DFT results

Within PBE+D3(BJ), Ga<sub>3</sub>Al<sub>3</sub>AsP<sub>5</sub> [Cm] (remark: doubtful: it includes the strain energy of another functional's geometry) is found to have an energy of mixing ΔE<sub>mix</sub> (reference states: GaAlAs<sub>2</sub> and GaAlP<sub>2</sub>, both in space group P1) of 3.850 meV per atom.